DFT results

a-Al$_2$O$_3$ with 7.2 F/nm², reaction AlBr2* + F* + HBr(g) → AlBr3* + HF(g) at a top Al atom (originally bonded to 2 O and 2 F), 1.11 nm² cell; ωB97M-V//r²SCAN+rVV10 (remark: not checked against measurements; a state may be metastable; one patch of a glass that a learned potential made; the surface is metastable, as it has a lower form); ΔE of ligand uptake: 1.50 eV
ZrF$_4$(-111) in the β phase, reaction Zr* + F* + C2H6(g) → Zr(C2H5)* + HF(g) at a top Zr atom (originally bonded to 6 F), 1.80 nm² cell; RPBE//r²SCAN+rVV10 (remark: not checked against measurements); ΔE of ligand uptake: 2.63 eV
a-HfO$_2$ with 6.7 F/nm², reaction HfH3* + F* + H2(g) → HfH4* + HF(g) at a top Hf atom (originally bonded to 5 F and 1 O), 1.19 nm² cell; rev-vdW-DF2//r²SCAN+rVV10 (remark: not checked against measurements; one patch of a glass that a learned potential made; the surface is metastable, as it has a lower form); ΔE of ligand uptake: 2.08 eV
5-fold site of α-AlF$_3$(01-12), reaction Al* + PMe3(g) → Al(PMe3)* at a top Al atom (originally bonded to 5 F), 1.92 nm² cell; r²SCAN+rVV10 (remark: not checked against measurements); ΔE of ligand uptake: -2.17 eV
ZrF$_4$(100) in the β phase, reaction Zr(hfac)* + F* + Hhfac(g) → Zr(hfac)2* + HF(g) at a top Zr atom (originally bonded to 6 F), 1.54 nm² cell; r²SCAN+rVV10 (remark: not checked against measurements; crowded by its periodic images); ΔE of ligand uptake: 0.16 eV
fluorinated m-ZrO$_2$(-111), F areal density 18.0 × 10¹⁴ cm⁻², reaction Zr(C2H5)* + F* + Zn(C2H5)2(g) → Zr(C2H5)2* + ZnF(C2H5)(g) at a top Zr atom (originally bonded to already come out onto the surface, 6.4 Å from its site, and has 6 F), in a rebuilt form of the surface, 1.33 nm² cell; r²SCAN+rVV10 (remark: not checked against measurements; includes a rearrangement of the surface; the surface has many rebuilt forms, and lower ones may exist; the surface is metastable, as it has a lower form); ΔE of ligand uptake: 1.38 eV
(0001) surface of LaF$_3$, reaction La* + F* + Hacnac(g) → La(acnac)* + HF(g) (acnac = 4-iminopent-2-en-2-olate) at a top La atom (originally bonded to 9 F), 1.33 nm² cell; HSE06-D3(BJ)//r²SCAN+rVV10 (remark: not checked against measurements); ΔE of ligand uptake: 0.10 eV
fluorinated (010)-oriented beta-phase Ga$_2$O$_3$, fluorine areal density 11.6×10¹⁴ cm⁻², reaction GaBr2* + F* + SiBr4(g) → GaBr3* + SiFBr3(g) at a top Ga atom (originally bonded to 3 F and 2 O), 1.37 nm² cell; ωB97M-V//r²SCAN+rVV10 (remark: not checked against measurements; a state may be metastable; the surface is metastable, as it has a lower form); ΔE of ligand uptake: -0.20 eV
amorphous GaF3, reaction Ga* + F* + SiCl4(g) → GaCl* + SiFCl3(g) at a top Ga atom (originally bonded to 5 F), 1.39 nm² cell; r²SCAN+rVV10 (remark: not checked against measurements; one site of one small amorphous model); ΔE of ligand uptake: -0.90 eV
clean In$_2$O$_3$(111) slab with the bixbyite structure, reaction In* + Hacac(g) → In(acac)* + H* (on O) at a top In atom (originally bonded to 5 O), 1.78 nm² cell; rev-vdW-DF2//r²SCAN+rVV10 (remark: not checked against measurements; a state may be metastable); ΔE of ligand uptake: -1.73 eV